4H-SiC (P63mc, No. 186), Ti–Cl defect pair (Ti_Si–Cl_C), 4H polytype, charge +1, spin 1, on the quasi-cubic site of C and the quasi-cubic site of Si, about Cs symmetry, nucleus: C with 4 Si at 1.86 to 1.89 Å, 6.72 Å from the atom with the most spin, mean of 2 alike
functional: PBEsol on HSE06 geometries
remark: the ground state is unsure
isotropic ¹³C hyperfine coupling a: 19.0 MHz
axial ¹³C hyperfine coupling b (A∥ = a + 2b): 0.54 MHz
net spin on the atom (in its Voronoi cell): 0.016 electrons